DFT results

1. Li2LaCeO2Se2 (P4mm): r2SCAN electron density of states mass 6.1 m_e, effective density of conduction states at 300 K 3.8e+20 per cm³, distance to the next conduction band of its spin 0.00 eV, hole density of states mass 15 m_e, effective density of valence states at 300 K 1.5e+21 per cm³, distance to the next valence band of its spin 0.03 eV
2. Ba<sub>2</sub>SiSe<sub>4</sub> (P2<sub>1</sub>/c): r²SCAN+rVV10 electron density of states mass 0.88 m_e, effective density of conduction states at 300 K 2.1e+19 per cm³, distance to the next conduction band 0.00 eV, hole mass 1.3 m_e, hole density of states mass 3.1 m_e, effective density of valence states at 300 K 1.3e+20 per cm³
3. Cs5BiMo4O16 (C2/c): r2SCAN electron density of states mass 4.5 m_e, effective density of conduction states at 300 K 2.4e+20 per cm³, distance to the next conduction band 0.00 eV, hole mass 5.6 m_e, hole density of states mass 6.4 m_e, effective density of valence states at 300 K 4.1e+20 per cm³
4. GeCPH<sub>6</sub>Cl<sub>3</sub> (P1): r²SCAN+rVV10 electron density of states mass 1.5 m_e, effective density of conduction states at 300 K 4.4e+19 per cm³, distance to the next conduction band 0.08 eV, hole mass 0.97 m_e, hole density of states mass 1.0 m_e, effective density of valence states at 300 K 2.6e+19 per cm³
5. Sr<sub>4</sub>Zr<sub>3</sub>TiO<sub>12</sub> (P-1): r2SCAN electron density of states mass 1.8 m_e, effective density of conduction states at 300 K 5.9e+19 per cm³, distance to the next conduction band 0.25 eV, hole mass 3.4 m_e, hole density of states mass 6.7 m_e, effective density of valence states at 300 K 4.4e+20 per cm³
6. C<sub>7</sub>H<sub>11</sub>NO<sub>3</sub>S (Cc): r²SCAN+rVV10 electron density of states mass 1.7 m_e, effective density of conduction states at 300 K 5.7e+19 per cm³, distance to the next conduction band 0.17 eV, hole mass 5.8 m_e, hole density of states mass 9.1 m_e, effective density of valence states at 300 K 6.9e+20 per cm³
7. Bi<sub>2</sub>CuSbSe<sub>5</sub> (Cmc2<sub>1</sub>): r²SCAN+rVV10 electron density of states mass 0.32 m_e, effective density of conduction states at 300 K 4.4e+18 per cm³, distance to the next conduction band 0.36 eV, hole mass 0.81 m_e, hole density of states mass 1.4 m_e, effective density of valence states at 300 K 4.3e+19 per cm³
8. Cs2NaTbF6 (Fm-3m): r2SCAN electron density of states mass 0.46 m_e, effective density of conduction states at 300 K 7.8e+18 per cm³, distance to the next conduction band 0.92 eV, hole mass 12 m_e, hole density of states mass 34 m_e, effective density of valence states at 300 K 4.9e+21 per cm³